{"compound": "Sn2Pb5Se7", "space_group": "No. 71", "system": "Immm site ordering, fraction of unlike pairs = 48%", "method": "PBEsol", "relative energy taking the Immm atomic ordering with 43% unlike-species pairs as zero [meV atom⁻¹]": 0.117}